[DFT-LDA] perovskite PbTiO3, (110) film at -2% biaxial strain, space group Pm (remark: not checked against measurements; one mode may be slightly unstable): strain energy with respect to the stress-free structure = 27.6 meV per formula unit, average in-plane stress σ_avg (> 0 for tension) = -4.0 GPa